r²SCAN, averaged at 300 K gives tetragonal BaGeN2 (I-42d, no. 122) an average hole effective mass of 1.33 m₀. r²SCAN+rVV10, averaged at 300 K gives KBa2SbO (P4/mmm) an average hole effective mass of 0.34 m₀.